DFT results

Formula  Symmetry  Case  Method  Result
CsCl-type ErZn  -  -1% [110] uniaxial strain  GGA-PBEsol  mean density of states in a window of roughly ±0.2 eV centred on EF 2.336 states/eV per atom; Fermi-surface average of vF 1.236 10⁵ m/s; spin polarisation of the electronic states near the Fermi level -74.93 %; max. atomic spin moment ms 2.437 Bohr magnetons; E_strained − E_unstrained 0.647 meV atom⁻¹; uniaxial normal stress (compression negative) -0.895 GPa
Cd2PtZn  P4/mmm, #123  biaxial ε∥ = -1.2%, (001) plane  rev-vdW-DF2  computed band-gap energy 0.00 eV
SrTl  Pm-3m, #221  biaxial ε∥ = -1.2%, (001) plane  GGA-PBEsol  mean density of states in a window of roughly ±0.2 eV centred on EF 0.558 states/eV per atom; Fermi-surface average of vF 7.738 10⁵ m/s; E_strained − E_unstrained 1.815 meV atom⁻¹; average in-plane stress (tensile positive) -0.684 GPa
RbLiBa2Cl6  P4/mmm, #123  at 3 gigapascals  PW91  cell volume per atom 36.5 Å³/atom
Ca2Bi2O5  P2_1/c, #14  -  GGA-PBE  cell volume per atom 16.7 Å³/atom
zinc blende Si0.5Sn0.5  -  -  HSE  computed minimum vertical band gap 1.324 eV
wurtzite GaAs  -  at 2 gigapascals  SevenNet-l3i5 (machine-learned potential)  lowest q = 0 optical phonon frequency ν_opt (minus sign if imaginary) 59.71 1/cm
NaAgIBr  R3m, #160  -  GGA-PBE  E_f -0.94 eV per atom
AlCl3  C2/m, #12  biaxial ε∥ = +1%, (001) plane  HSE  computed band-gap energy 6.58 eV
Ga4Al2PAs5  Cm, #8  ε_biax = +3% in the (100) plane, all other strains zero  GGA-PBEsol  computed minimum vertical band gap 0.439 eV
Cu3NbS2O2  Cmm2, #35  -  GGA-PBEsol  lowest q = 0 optical phonon frequency ν_opt (minus sign if imaginary) -107.7 1/cm
TaW3  Ama2, #40  -  PET-MAD-S 1.6 (machine-learned potential)  K0 227 GPa